Relaxed structures from a DFT study of an N vacancy near the interface of pseudomorphic Al0.25Ga0.75N on GaN(0001)

They can include metastable forms and reference structures, such as a clean host or a free molecule. Learned potentials proposed many of the starting structures, and made any amorphous part.

A reaction's end (Al20Ga140HN159, charge +2), relaxed in r2SCAN:
320
Lattice="12.7344 0 0 0 11.0283 0 0 0 25.7721" pbc="T T T"
N 0 1.842 0.725
N 3.183 1.84 0.682
N 6.366 1.842 0.726
N 9.55 1.839 0.675
N 1.59 4.595 0.726
N 4.776 4.595 0.726
N 7.956 4.596 0.722
N 11.144 4.596 0.722
N 0 7.354 0.677
N 3.183 7.356 0.726
N 6.366 7.354 0.677
N 9.55 7.356 0.718
N 1.593 10.111 0.725
N 4.773 10.111 0.725
N 7.959 10.11 0.72
N 11.141 10.11 0.72
Ga 1.596 0.924 1.346
Ga 4.769 0.924 1.346
Ga 7.963 0.923 1.341
Ga 11.136 0.923 1.341
Ga 3.183 3.672 1.347
Ga 9.55 3.672 1.339
Ga 1.585 6.437 1.343
Ga 4.78 6.437 1.343
Ga 7.954 6.438 1.339
Ga 11.146 6.438 1.339
Ga -0.001 9.186 1.341
Ga 6.367 9.186 1.341
Ga 9.55 9.191 1.349
Ga -0.001 3.678 1.356
Ga 6.366 3.678 1.356
Ga 3.183 9.193 1.356
N 1.594 0.921 3.308
N 4.77 0.921 3.308
N 7.959 0.92 3.3
N 11.14 0.92 3.3
N 0 3.675 3.314
N 3.182 3.672 3.31
N 6.364 3.676 3.314
N 9.549 3.674 3.297
N 1.588 6.431 3.304
N 4.776 6.431 3.304
N 7.956 6.434 3.297
N 11.142 6.434 3.297
N -0.001 9.188 3.301
N 3.182 9.191 3.313
N 6.365 9.188 3.301
N 9.549 9.189 3.303
Ga 3.182 1.837 3.94
Ga 6.367 1.835 3.93
Ga 9.549 1.839 3.927
Ga 12.732 1.835 3.93
Ga 1.592 4.594 3.934
Ga 4.772 4.594 3.934
Ga 7.961 4.597 3.924
Ga 11.138 4.597 3.924
Ga 3.182 7.349 3.925
Ga 6.368 7.351 3.928
Ga 9.549 7.351 3.925
Ga 12.731 7.351 3.928
Ga 1.588 10.109 3.93
Ga 4.776 10.109 3.93
Ga 7.959 10.108 3.924
Ga 11.14 10.108 3.924
N -0.001 1.833 5.898
N 3.182 1.835 5.916
N 6.365 1.833 5.898
N 9.549 1.837 5.886
N 1.595 4.59 5.906
N 4.769 4.59 5.906
N 7.96 4.594 5.886
N 11.138 4.594 5.886
N 3.182 7.348 5.887
N 6.367 7.348 5.888
N 9.549 7.349 5.887
N 12.731 7.348 5.888
N 1.588 10.108 5.897
N 4.776 10.108 5.897
N 7.96 10.105 5.884
N 11.138 10.105 5.884
Ga 1.585 0.913 6.518
Ga 4.778 0.913 6.518
Ga 7.964 0.911 6.507
Ga 11.134 0.911 6.507
Ga 3.182 3.672 6.527
Ga 6.374 3.675 6.505
Ga 9.549 3.674 6.512
Ga 12.724 3.675 6.505
Ga 1.588 6.437 6.508
Ga 4.776 6.437 6.509
Ga 7.961 6.431 6.513
Ga 11.137 6.431 6.513
Ga 3.182 9.184 6.505
Ga 6.374 9.185 6.508
Ga 9.549 9.185 6.514
Ga 12.724 9.185 6.508
N 1.588 0.911 8.511
N 4.776 0.911 8.512
N 7.964 0.91 8.468
N 11.134 0.91 8.468
N 3.182 3.663 8.546
N 6.377 3.675 8.473
N 9.549 3.67 8.475
N 12.721 3.675 8.473
N 1.587 6.436 8.475
N 4.776 6.436 8.475
N 7.961 6.429 8.476
N 11.137 6.429 8.476
N 3.182 9.177 8.47
N 6.375 9.182 8.469
N 9.549 9.185 8.479
N 12.722 9.182 8.469
Ga 3.182 1.806 9.076
Ga 6.393 1.84 9.083
Ga 9.549 1.834 9.1
Ga 12.705 1.84 9.082
Ga 1.554 4.611 9.073
Ga 4.809 4.611 9.074
Ga 7.97 4.598 9.106
Ga 11.127 4.598 9.106
Ga 3.182 7.343 9.104
Ga 6.377 7.349 9.102
Ga 9.549 7.35 9.109
Ga 12.721 7.349 9.101
Ga 1.582 10.075 9.082
Ga 4.782 10.075 9.082
Ga 7.961 10.105 9.106
Ga 11.136 10.105 9.106
N 6.407 1.846 11.04
N 12.692 1.847 11.04
N 1.579 10.063 11.04
N 4.786 10.062 11.04
N 9.549 1.84 11.059
N 1.566 4.607 11.068
N 4.799 4.607 11.068
N 7.964 4.596 11.068
N 11.135 4.596 11.068
N 3.182 7.339 11.068
N 6.373 7.34 11.061
N 9.549 7.347 11.07
N 12.726 7.34 11.061
N 7.956 10.109 11.069
N 11.143 10.109 11.069
N 3.183 1.816 11.305
Ga 3.182 3.734 11.414
Ga 1.447 0.834 11.624
Ga 4.918 0.833 11.624
Ga 7.986 0.912 11.711
Ga 11.113 0.912 11.711
Ga 6.393 3.672 11.699
Ga 9.549 3.672 11.708
Ga 12.705 3.672 11.698
Ga 7.965 6.43 11.712
Ga 11.134 6.43 11.712
Ga 1.58 6.456 11.71
Ga 4.784 6.456 11.71
Ga 3.182 9.177 11.693
Ga 6.387 9.164 11.71
Ga 9.549 9.184 11.699
Ga 12.711 9.165 11.709
Al 3.183 1.75 13.385
N 1.572 0.903 13.601
N 4.793 0.903 13.601
N 6.372 3.675 13.641
N 12.728 3.675 13.641
N 3.183 9.194 13.638
N 9.55 9.194 13.645
N 7.987 0.943 13.671
N 11.112 0.942 13.671
N 9.55 3.64 13.668
N 1.56 6.459 13.668
N 4.805 6.459 13.668
N 7.926 6.452 13.672
N 11.174 6.452 13.672
N 0 9.156 13.669
N 6.365 9.156 13.669
N 3.183 3.603 13.827
Ga 6.369 1.841 14.294
Al 9.55 1.841 14.284
Ga 12.731 1.84 14.294
Ga 1.511 4.644 14.312
Ga 4.854 4.644 14.313
Ga 7.972 4.6 14.296
Ga 11.127 4.6 14.296
Ga 3.183 7.362 14.301
Al 6.376 7.363 14.284
Ga 9.55 7.358 14.295
Al 12.724 7.363 14.284
Ga 1.591 10.102 14.292
Ga 4.774 10.103 14.292
Ga 7.961 10.113 14.292
Ga 11.139 10.112 14.292
H 3.183 3.206 14.791
N 9.55 1.844 16.173
N 0.038 1.881 16.239
N 6.328 1.881 16.24
N 7.92 4.582 16.245
N 11.179 4.581 16.245
N 0.012 7.362 16.173
N 3.183 7.403 16.246
N 6.354 7.363 16.173
N 9.55 7.394 16.245
N 1.64 10.136 16.239
N 4.726 10.136 16.239
N 7.985 10.1 16.243
N 11.116 10.099 16.242
N 1.577 4.566 16.253
N 4.788 4.566 16.254
Ga 7.956 0.926 16.86
Ga 11.144 0.925 16.86
Ga 1.65 0.964 16.88
Ga 4.715 0.964 16.881
Ga 3.183 3.632 16.937
Al 0 3.681 16.865
Al 6.366 3.681 16.865
Ga 9.55 3.676 16.863
Ga 1.592 6.448 16.874
Ga 4.774 6.449 16.874
Ga 7.95 6.447 16.862
Ga 11.15 6.447 16.861
Ga 0.004 9.203 16.862
Al 3.183 9.209 16.858
Ga 6.362 9.203 16.862
Al 9.55 9.197 16.853
N 0.001 3.684 18.744
N 6.364 3.684 18.744
N 3.182 9.198 18.739
N 9.55 9.2 18.738
N 4.736 0.95 18.823
N 7.987 0.948 18.806
N 11.113 0.948 18.805
N 1.629 0.95 18.823
N 9.55 3.647 18.809
N 1.56 6.459 18.815
N 4.806 6.459 18.815
N 7.924 6.461 18.809
N 11.176 6.461 18.808
N 0.003 9.163 18.806
N 6.362 9.163 18.807
N 3.183 3.648 18.853
Al 9.55 1.846 19.419
Ga 6.37 1.855 19.432
Ga 12.73 1.855 19.432
Ga 1.573 4.606 19.444
Ga 4.793 4.606 19.444
Ga 7.954 4.601 19.426
Ga 11.145 4.601 19.426
Ga 3.182 7.368 19.433
Al 6.367 7.362 19.422
Ga 9.55 7.368 19.423
Al 12.732 7.362 19.422
Ga 1.598 10.11 19.431
Ga 4.767 10.11 19.431
Ga 7.964 10.114 19.423
Ga 11.136 10.114 19.423
Al 3.183 1.843 19.452
N 3.183 1.844 21.325
N 9.55 1.844 21.302
N 0 7.36 21.305
N 6.365 7.36 21.305
N 0 1.882 21.379
N 6.366 1.882 21.379
N 1.556 4.584 21.386
N 4.808 4.584 21.386
N 7.925 4.582 21.375
N 11.175 4.582 21.375
N 3.182 7.398 21.379
N 9.55 7.396 21.373
N 1.624 10.097 21.378
N 4.741 10.097 21.378
N 7.99 10.097 21.373
N 11.109 10.097 21.373
Ga 1.595 0.928 21.995
Ga 4.77 0.928 21.995
Ga 7.966 0.928 21.986
Ga 11.133 0.928 21.986
Ga 3.182 3.676 21.997
Al 6.368 3.682 21.992
Ga 9.55 3.674 21.985
Al 12.731 3.682 21.992
Ga 1.583 6.447 21.992
Ga 4.782 6.447 21.992
Ga 7.951 6.444 21.985
Ga 11.148 6.444 21.985
Al 3.182 9.197 21.991
Ga 6.367 9.189 21.987
Al 9.55 9.196 21.983
Ga 12.732 9.189 21.987
N 1.625 0.943 23.945
N 4.74 0.943 23.944
N 7.993 0.944 23.938
N 11.107 0.943 23.938
N 3.183 3.641 23.946
N 9.55 3.64 23.937
N -0.001 3.68 23.879
N 6.366 3.68 23.879
N 1.556 6.458 23.942
N 4.809 6.458 23.942
N 7.923 6.457 23.937
N 11.177 6.457 23.937
N -0.001 9.154 23.938
N 3.183 9.195 23.879
N 6.366 9.155 23.938
N 9.55 9.195 23.872
Ga 6.367 1.846 24.546
Al 9.55 1.842 24.55
Ga 12.732 1.846 24.546
Ga 1.586 4.597 24.546
Ga 4.779 4.597 24.546
Ga 7.955 4.597 24.542
Ga 11.145 4.597 24.542
Ga 3.183 7.361 24.546
Ga 9.55 7.361 24.538
Ga 1.594 10.111 24.546
Ga 4.771 10.111 24.546
Ga 7.962 10.111 24.54
Ga 11.137 10.111 24.54
Al 3.183 1.842 24.555
Al 6.367 7.356 24.551
Al 12.733 7.356 24.551

A reaction's end (Al20Ga140HN159, charge +2), relaxed in r2SCAN:
320
Lattice="12.7344 0 0 0 11.0283 0 0 0 25.7721" pbc="T T T"
N 0.001 1.839 0.724
N 3.184 1.837 0.682
N 6.367 1.839 0.726
N 9.551 1.837 0.676
N 1.591 4.592 0.724
N 4.777 4.592 0.726
N 7.957 4.593 0.722
N 11.145 4.593 0.72
N 0.001 7.351 0.675
N 3.184 7.354 0.725
N 6.367 7.352 0.678
N 9.551 7.353 0.718
N 1.594 10.108 0.725
N 4.774 10.108 0.726
N 7.96 10.108 0.723
N 11.142 10.107 0.72
Ga 1.597 0.922 1.345
Ga 4.77 0.921 1.346
Ga 7.964 0.921 1.343
Ga 11.137 0.921 1.341
Ga 3.183 3.669 1.345
Ga 9.551 3.67 1.339
Ga 1.586 6.435 1.341
Ga 4.781 6.435 1.342
Ga 7.955 6.436 1.339
Ga 11.147 6.435 1.338
Ga 0 9.183 1.341
Ga 6.367 9.184 1.343
Ga -0.001 3.675 1.354
Ga 6.367 3.675 1.357
Ga 3.184 9.19 1.357
Ga 9.551 9.189 1.35
N 1.593 0.921 3.308
N 4.77 0.921 3.31
N 7.957 0.921 3.303
N 11.139 0.921 3.3
N 3.182 3.672 3.308
N 6.364 3.675 3.314
N 9.549 3.674 3.297
N 12.733 3.676 3.311
N 1.588 6.433 3.3
N 4.776 6.433 3.302
N 7.956 6.435 3.297
N 11.141 6.435 3.296
N 3.182 9.193 3.314
N 6.363 9.19 3.304
N 9.548 9.19 3.304
N 12.733 9.189 3.3
Ga 3.181 1.838 3.94
Ga 6.364 1.836 3.934
Ga 9.549 1.84 3.928
Ga 12.731 1.837 3.929
Ga 1.59 4.596 3.929
Ga 4.772 4.596 3.93
Ga 7.96 4.598 3.925
Ga 11.138 4.598 3.924
Ga 3.181 7.351 3.923
Ga 6.367 7.352 3.929
Ga 9.549 7.352 3.925
Ga 12.73 7.352 3.927
Ga 1.587 10.11 3.93
Ga 4.775 10.112 3.934
Ga 7.958 10.109 3.926
Ga 11.139 10.109 3.924
N 3.18 1.839 5.915
N 6.359 1.836 5.906
N 9.546 1.841 5.887
N 12.731 1.837 5.896
N 1.59 4.596 5.896
N 4.769 4.597 5.899
N 7.958 4.598 5.886
N 11.136 4.598 5.884
N 3.18 7.353 5.884
N 6.366 7.354 5.889
N 9.547 7.353 5.886
N 12.728 7.352 5.886
N 1.585 10.113 5.898
N 4.773 10.116 5.906
N 7.957 10.11 5.888
N 11.136 10.11 5.884
Ga 1.582 0.919 6.518
Ga 4.771 0.921 6.527
Ga 7.961 0.916 6.509
Ga 11.133 0.916 6.507
Ga 3.178 3.683 6.518
Ga 6.37 3.683 6.506
Ga 9.547 3.679 6.513
Ga 12.723 3.681 6.505
Ga 1.585 6.44 6.506
Ga 4.773 6.441 6.508
Ga 7.959 6.435 6.513
Ga 11.136 6.434 6.513
Ga 3.177 9.186 6.505
Ga 6.371 9.189 6.509
Ga 9.548 9.189 6.514
Ga 12.722 9.188 6.507
N 1.582 0.921 8.511
N 4.762 0.926 8.547
N 7.959 0.917 8.474
N 11.128 0.915 8.468
N 3.177 3.682 8.511
N 6.372 3.686 8.473
N 9.546 3.677 8.475
N 12.72 3.682 8.467
N 1.584 6.444 8.467
N 4.773 6.444 8.47
N 7.957 6.436 8.476
N 11.134 6.435 8.474
N 3.176 9.183 8.473
N 6.37 9.19 8.475
N 9.545 9.191 8.479
N 12.719 9.189 8.468
Ga 9.548 1.843 9.102
Ga 3.153 1.854 9.076
Ga 6.397 1.859 9.074
Ga 12.698 1.85 9.082
Ga 1.561 4.616 9.081
Ga 4.791 4.616 9.083
Ga 7.967 4.605 9.106
Ga 11.129 4.603 9.105
Ga 3.176 7.343 9.104
Ga 6.371 7.351 9.102
Ga 9.548 7.354 9.108
Ga 12.72 7.354 9.1
Ga 1.576 10.084 9.082
Ga 4.772 10.071 9.073
Ga 7.96 10.109 9.107
Ga 11.134 10.11 9.106
N 12.689 1.851 11.039
N 1.557 4.624 11.038
N 4.803 4.628 11.041
N 1.574 10.066 11.04
N 9.539 1.845 11.061
N 6.388 1.854 11.069
N 7.962 4.601 11.068
N 11.131 4.598 11.066
N 3.18 7.345 11.068
N 6.373 7.359 11.062
N 9.547 7.353 11.069
N 12.718 7.35 11.058
N 4.775 10.079 11.069
N 7.954 10.116 11.071
N 11.138 10.115 11.069
N 3.164 1.847 11.302
Ga 4.825 0.889 11.41
Ga 1.444 0.837 11.623
Ga 3.181 3.842 11.623
Ga 7.98 0.913 11.713
Ga 11.11 0.919 11.71
Ga 6.377 3.702 11.699
Ga 9.548 3.679 11.711
Ga 12.715 3.684 11.693
Ga 7.963 6.437 11.709
Ga 11.133 6.431 11.71
Ga 1.568 6.456 11.708
Ga 4.788 6.461 11.711
Ga 3.164 9.172 11.698
Ga 6.391 9.176 11.712
Ga 9.55 9.187 11.699
Ga 12.705 9.168 11.711
Al 3.106 1.881 13.383
N 1.568 0.909 13.6
N 0.002 3.672 13.637
N 3.178 3.7 13.6
N 6.367 3.683 13.642
N 3.178 9.184 13.64
N 9.551 9.191 13.647
N 7.993 0.934 13.671
N 11.111 0.937 13.669
N 9.55 3.639 13.671
N 1.556 6.448 13.667
N 4.808 6.448 13.671
N 7.93 6.453 13.669
N 11.175 6.45 13.67
N 0.003 9.153 13.67
N 6.372 9.151 13.671
N 4.708 0.956 13.831
Al 9.563 1.841 14.285
Ga 12.727 1.843 14.291
Ga 6.447 1.883 14.314
Ga 1.58 4.595 14.291
Ga 4.776 4.592 14.294
Ga 7.971 4.607 14.296
Ga 11.143 4.596 14.292
Ga 3.176 7.335 14.293
Al 6.373 7.34 14.285
Ga 9.556 7.353 14.295
Al 12.732 7.35 14.282
Ga 4.776 10.017 14.313
Ga 1.591 10.106 14.293
Ga 7.969 10.103 14.305
Ga 11.144 10.107 14.293
H 4.363 1.155 14.795
N 9.559 1.833 16.174
N 0.045 1.866 16.238
N 1.59 4.54 16.238
N 4.79 4.54 16.24
N 7.926 4.572 16.245
N 11.187 4.57 16.242
N 0.018 7.348 16.172
N 6.36 7.347 16.174
N 3.188 7.387 16.242
N 9.556 7.383 16.245
N 1.649 10.122 16.239
N 11.123 10.088 16.244
N 6.349 1.866 16.255
N 4.739 10.111 16.254
N 7.992 10.087 16.25
Ga 1.659 0.949 16.88
Ga 4.739 0.939 16.939
Ga 7.974 0.912 16.874
Ga 11.155 0.914 16.862
Ga 3.19 3.598 16.88
Al 0.011 3.669 16.855
Al 6.37 3.674 16.865
Ga 9.558 3.668 16.861
Ga 1.599 6.423 16.862
Ga 4.775 6.423 16.863
Ga 7.957 6.435 16.863
Ga 11.157 6.434 16.859
Ga 0.012 9.187 16.86
Al 3.186 9.187 16.864
Ga 6.375 9.18 16.874
Al 9.56 9.184 16.857
N 0.007 3.671 18.737
N 6.371 3.671 18.745
N 3.189 9.184 18.744
N 9.557 9.188 18.741
N 1.638 0.936 18.823
N 7.998 0.935 18.815
N 11.12 0.936 18.807
N 3.19 3.626 18.824
N 9.556 3.635 18.808
N 1.566 6.442 18.807
N 4.812 6.443 18.808
N 7.931 6.449 18.809
N 11.182 6.449 18.807
N 6.371 9.148 18.815
N 0.011 9.15 18.806
N 4.751 0.932 18.854
Ga 0.004 1.845 19.429
Ga 6.386 1.848 19.444
Al 9.56 1.836 19.422
Ga 1.586 4.587 19.43
Ga 4.79 4.588 19.433
Ga 7.961 4.59 19.427
Ga 11.154 4.589 19.423
Al 0.006 7.348 19.418
Al 6.373 7.344 19.423
Ga 3.188 7.35 19.428
Ga 9.557 7.356 19.424
Ga 1.604 10.097 19.432
Ga 4.774 10.086 19.444
Ga 7.973 10.1 19.431
Ga 11.144 10.102 19.424
Al 3.187 1.835 19.452
N 3.188 1.835 21.325
N 9.556 1.834 21.305
N 0.006 7.349 21.302
N 6.37 7.348 21.306
N 0.006 1.873 21.377
N 6.373 1.873 21.386
N 1.564 4.572 21.377
N 4.812 4.572 21.38
N 7.93 4.572 21.376
N 11.181 4.572 21.373
N 3.188 7.386 21.377
N 9.555 7.387 21.374
N 1.63 10.087 21.379
N 4.747 10.085 21.386
N 7.996 10.087 21.378
N 11.115 10.087 21.374
Ga 1.6 0.919 21.995
Ga 4.775 0.919 21.996
Ga 7.973 0.919 21.991
Ga 11.14 0.919 21.986
Al 0.003 3.673 21.988
Ga 3.187 3.667 21.995
Al 6.372 3.675 21.992
Ga 9.556 3.665 21.985
Ga 1.588 6.434 21.987
Ga 4.786 6.434 21.99
Ga 7.957 6.434 21.985
Ga 11.154 6.434 21.983
Ga 0.003 9.178 21.986
Al 3.186 9.185 21.993
Ga 6.373 9.177 21.991
Al 9.556 9.187 21.985
N 1.628 0.936 23.944
N 4.744 0.936 23.945
N 7.996 0.937 23.941
N 11.111 0.937 23.938
N 3.186 3.634 23.944
N 9.553 3.634 23.937
N 0.003 3.673 23.876
N 6.369 3.674 23.88
N 1.559 6.451 23.939
N 4.812 6.451 23.941
N 7.926 6.451 23.937
N 11.18 6.451 23.935
N 0.003 9.148 23.938
N 6.37 9.148 23.942
N 3.185 9.188 23.88
N 9.553 9.189 23.874
Ga 0.002 1.841 24.544
Ga 6.37 1.841 24.546
Ga 1.589 4.591 24.544
Ga 4.782 4.591 24.546
Ga 7.958 4.591 24.542
Ga 11.149 4.591 24.54
Al 0.002 7.35 24.549
Ga 3.185 7.354 24.545
Ga 9.553 7.354 24.538
Ga 1.597 10.104 24.545
Ga 4.774 10.104 24.546
Ga 7.966 10.105 24.543
Ga 11.141 10.105 24.541
Al 3.186 1.836 24.555
Al 9.553 1.836 24.551
Al 6.37 7.35 24.552

A reaction's end (Al20Ga140HN159, charge +2), relaxed in r2SCAN:
320
Lattice="12.7344 0 0 0 11.0283 0 0 0 25.7721" pbc="T T T"
N 3.181 1.837 0.682
N 6.364 1.839 0.724
N 9.549 1.836 0.677
N 12.733 1.839 0.726
N 1.588 4.592 0.726
N 4.774 4.592 0.724
N 7.954 4.593 0.72
N 11.143 4.593 0.722
N 3.181 7.354 0.725
N 6.364 7.351 0.675
N 9.548 7.353 0.718
N 12.732 7.352 0.678
N 1.591 10.108 0.726
N 4.771 10.108 0.725
N 7.958 10.107 0.721
N 11.139 10.107 0.723
Ga 1.595 0.921 1.346
Ga 4.768 0.921 1.345
Ga 7.962 0.921 1.341
Ga 11.135 0.921 1.343
Ga 3.181 3.669 1.346
Ga 9.548 3.669 1.339
Ga 1.584 6.435 1.343
Ga 4.779 6.435 1.341
Ga 7.952 6.435 1.338
Ga 11.144 6.435 1.339
Ga 6.365 9.183 1.341
Ga 12.732 9.184 1.343
Ga 6.365 3.675 1.354
Ga 12.732 3.675 1.357
Ga 3.181 9.19 1.357
Ga 9.548 9.188 1.35
N 1.595 0.921 3.31
N 4.771 0.921 3.308
N 7.96 0.92 3.3
N 11.142 0.921 3.304
N 0 3.675 3.314
N 3.183 3.672 3.308
N 6.366 3.676 3.311
N 9.55 3.674 3.297
N 1.589 6.433 3.302
N 4.777 6.433 3.3
N 7.957 6.435 3.296
N 11.143 6.435 3.297
N 0.001 9.19 3.304
N 3.182 9.193 3.314
N 6.366 9.189 3.3
N 9.551 9.19 3.304
Ga 0 1.836 3.934
Ga 3.183 1.838 3.94
Ga 6.368 1.837 3.929
Ga 9.551 1.84 3.928
Ga 1.593 4.596 3.93
Ga 4.774 4.596 3.929
Ga 7.961 4.597 3.923
Ga 11.139 4.597 3.925
Ga 3.184 7.351 3.923
Ga 6.369 7.352 3.927
Ga 9.55 7.352 3.925
Ga 12.732 7.352 3.929
Ga 1.59 10.112 3.934
Ga 4.778 10.11 3.93
Ga 7.96 10.109 3.924
Ga 11.141 10.109 3.926
N 0.006 1.836 5.906
N 3.185 1.839 5.915
N 6.369 1.837 5.896
N 9.554 1.841 5.887
N 1.596 4.597 5.899
N 4.775 4.596 5.896
N 7.964 4.598 5.884
N 11.141 4.598 5.886
N -0.001 7.354 5.889
N 3.185 7.353 5.884
N 6.371 7.352 5.886
N 9.552 7.353 5.886
N 1.592 10.116 5.907
N 4.779 10.113 5.898
N 7.963 10.11 5.884
N 11.142 10.11 5.888
Ga 1.594 0.921 6.527
Ga 4.783 0.919 6.518
Ga 7.967 0.916 6.507
Ga 11.138 0.916 6.509
Ga 3.186 3.683 6.518
Ga 6.376 3.681 6.505
Ga 9.552 3.679 6.513
Ga 12.729 3.683 6.506
Ga 1.592 6.441 6.508
Ga 4.779 6.44 6.506
Ga 7.963 6.434 6.512
Ga 11.14 6.435 6.513
Ga 3.188 9.186 6.505
Ga 6.377 9.188 6.507
Ga 9.551 9.189 6.514
Ga 12.728 9.189 6.509
N 1.603 0.926 8.547
N 4.782 0.921 8.511
N 7.971 0.915 8.468
N 11.14 0.917 8.474
N 3.188 3.682 8.512
N 6.379 3.682 8.467
N 9.553 3.677 8.475
N 12.727 3.686 8.473
N 1.592 6.444 8.47
N 4.781 6.445 8.467
N 7.965 6.435 8.474
N 11.142 6.436 8.476
N 3.188 9.183 8.473
N 6.38 9.189 8.467
N 9.554 9.191 8.479
N 12.729 9.19 8.475
Ga 9.551 1.843 9.101
Ga 3.211 1.854 9.077
Ga 6.401 1.85 9.082
Ga 12.702 1.859 9.074
Ga 1.574 4.616 9.082
Ga 4.804 4.616 9.081
Ga 7.97 4.603 9.105
Ga 11.132 4.605 9.106
Ga 3.188 7.343 9.104
Ga 6.379 7.354 9.099
Ga 9.551 7.354 9.108
Ga 12.728 7.351 9.102
Ga 1.592 10.071 9.074
Ga 4.788 10.084 9.082
Ga 7.965 10.111 9.106
Ga 11.139 10.109 9.107
N 6.411 1.851 11.038
N 1.561 4.629 11.04
N 4.809 4.625 11.038
N 4.791 10.066 11.04
N 9.561 1.845 11.061
N 12.712 1.853 11.069
N 7.969 4.598 11.066
N 11.138 4.601 11.068
N 3.185 7.345 11.068
N 6.382 7.351 11.058
N 9.552 7.353 11.069
N 12.726 7.359 11.062
N 1.591 10.08 11.069
N 7.961 10.116 11.069
N 11.146 10.116 11.071
N 3.201 1.848 11.303
Ga 1.54 0.889 11.412
Ga 4.921 0.836 11.623
Ga 3.185 3.843 11.623
Ga 7.989 0.92 11.71
Ga 11.12 0.913 11.712
Ga 6.384 3.685 11.693
Ga 9.551 3.679 11.711
Ga 12.722 3.702 11.699
Ga 7.966 6.432 11.71
Ga 11.136 6.437 11.709
Ga 1.577 6.462 11.711
Ga 4.797 6.456 11.708
Ga 3.2 9.172 11.698
Ga 6.394 9.168 11.711
Ga 9.549 9.187 11.699
Ga 12.709 9.176 11.712
Al 3.259 1.882 13.382
N 4.797 0.909 13.6
N 3.186 3.7 13.6
N 6.362 3.672 13.637
N 12.731 3.683 13.641
N 3.187 9.184 13.64
N 9.548 9.191 13.646
N 7.988 0.937 13.669
N 11.106 0.934 13.671
N 9.549 3.639 13.671
N 1.557 6.448 13.671
N 4.809 6.448 13.667
N 7.925 6.45 13.67
N 11.168 6.453 13.669
N 6.362 9.153 13.67
N 12.727 9.151 13.671
N 1.656 0.956 13.83
Ga 6.372 1.843 14.291
Al 9.536 1.841 14.285
Ga 12.652 1.883 14.314
Ga 1.589 4.592 14.294
Ga 4.784 4.595 14.291
Ga 7.956 4.597 14.292
Ga 11.128 4.607 14.296
Ga 3.189 7.336 14.293
Al 12.726 7.339 14.285
Al 6.367 7.351 14.282
Ga 9.544 7.353 14.295
Ga 1.589 10.016 14.313
Ga 4.774 10.107 14.293
Ga 7.955 10.108 14.293
Ga 11.13 10.103 14.304
H 2.003 1.156 14.793
N 9.54 1.833 16.174
N 6.32 1.866 16.238
N 1.575 4.539 16.239
N 4.774 4.541 16.238
N 7.912 4.571 16.242
N 11.173 4.571 16.245
N 0.005 7.346 16.173
N 6.346 7.35 16.172
N 3.177 7.387 16.242
N 9.543 7.384 16.245
N 4.716 10.123 16.238
N 7.977 10.088 16.244
N 11.107 10.086 16.25
N 0.016 1.866 16.255
N 1.626 10.111 16.254
Ga 1.625 0.94 16.939
Ga 4.706 0.949 16.88
Ga 7.945 0.914 16.862
Ga 11.125 0.912 16.874
Ga 3.175 3.598 16.88
Al 6.353 3.669 16.854
Ga 9.541 3.668 16.862
Al 12.729 3.674 16.865
Ga 1.59 6.423 16.863
Ga 4.766 6.423 16.862
Ga 7.942 6.435 16.859
Ga 11.142 6.435 16.863
Al 3.179 9.187 16.864
Ga 6.353 9.188 16.86
Al 9.539 9.184 16.857
Ga 12.725 9.179 16.874
N 6.357 3.671 18.737
N 12.728 3.671 18.745
N 3.175 9.184 18.744
N 9.542 9.188 18.741
N 4.728 0.936 18.823
N 7.979 0.936 18.807
N 11.102 0.934 18.815
N 3.175 3.626 18.823
N 9.543 3.635 18.808
N 1.553 6.442 18.808
N 4.799 6.443 18.807
N 7.917 6.449 18.807
N 11.168 6.449 18.809
N 12.728 9.148 18.815
N 6.354 9.15 18.806
N 1.614 0.932 18.854
Ga 6.362 1.845 19.429
Al 9.539 1.836 19.422
Ga 12.713 1.848 19.444
Ga 1.575 4.587 19.433
Ga 4.779 4.587 19.43
Ga 7.945 4.589 19.423
Ga 11.138 4.59 19.427
Al 6.359 7.348 19.419
Al 12.727 7.344 19.423
Ga 3.177 7.35 19.428
Ga 9.542 7.356 19.424
Ga 1.591 10.086 19.445
Ga 4.761 10.097 19.432
Ga 7.955 10.102 19.424
Ga 11.126 10.1 19.431
Al 3.178 1.835 19.451
N 3.177 1.835 21.325
N 9.543 1.834 21.305
N 6.36 7.349 21.302
N 12.73 7.348 21.306
N 6.36 1.873 21.376
N 12.726 1.873 21.386
N 1.553 4.572 21.38
N 4.801 4.572 21.377
N 7.919 4.572 21.373
N 11.169 4.572 21.376
N 3.178 7.386 21.377
N 9.544 7.387 21.374
N 1.618 10.085 21.387
N 4.735 10.087 21.379
N 7.984 10.087 21.374
N 11.104 10.087 21.378
Ga 1.591 0.919 21.997
Ga 4.765 0.918 21.995
Ga 7.959 0.919 21.987
Ga 11.126 0.919 21.991
Ga 3.178 3.667 21.995
Al 6.361 3.673 21.988
Ga 9.543 3.665 21.985
Al 12.727 3.675 21.992
Ga 1.579 6.434 21.99
Ga 4.777 6.434 21.987
Ga 7.945 6.434 21.983
Ga 11.143 6.434 21.986
Al 3.179 9.185 21.993
Ga 6.362 9.178 21.986
Al 9.543 9.186 21.985
Ga 12.726 9.176 21.991
N 1.621 0.936 23.945
N 4.737 0.936 23.944
N 7.989 0.937 23.938
N 11.103 0.937 23.941
N 3.179 3.634 23.944
N 9.546 3.634 23.937
N 6.362 3.673 23.876
N 12.73 3.674 23.88
N 1.553 6.451 23.941
N 4.805 6.451 23.939
N 7.919 6.451 23.935
N 11.173 6.451 23.937
N 6.362 9.148 23.938
N 12.729 9.148 23.942
N 3.179 9.188 23.88
N 9.546 9.188 23.874
Ga 6.363 1.841 24.544
Ga 12.729 1.841 24.546
Ga 1.583 4.591 24.547
Ga 4.776 4.591 24.544
Ga 7.95 4.591 24.54
Ga 11.142 4.591 24.542
Ga 3.18 7.354 24.545
Al 6.363 7.35 24.549
Ga 9.546 7.354 24.538
Ga 1.591 10.104 24.546
Ga 4.768 10.104 24.546
Ga 7.958 10.105 24.541
Ga 11.133 10.104 24.543
Al 3.179 1.836 24.555
Al 9.546 1.836 24.551
Al 12.73 7.35 24.552
